ClF3/graphene (freestanding), coverage 0.77 per nm², intact by r²SCAN+rVV10 => shortest nonbonded distance from adsorbate Cl to surface C 2.88 Å, largest change in Cl-F bond length on adsorption 0.046 Å